compound; symmetry; theory; V/N [Å³/atom]
TlPdH2Cl8; #2; r2SCAN+rVV10; 22.9
ordered MgI1.5Br0.5; #12; r2SCAN+rVV10; 32.9
Zr4CBi2N; P-3m1; r2SCAN; 18.5
Ca3In4Al2; C2/m; r2SCAN; 25.8